According to r2SCAN meta-GGA, CsSn in P4₂/nmc (no spin) has a crystal density of 4.23 g cm⁻³ and a cohesion energy of 2.38 eV per atom.
According to HSE06 hybrid DFT, CsMn4AsSe3 in Amm2 has a net magnetization of 0.00 μB/atom.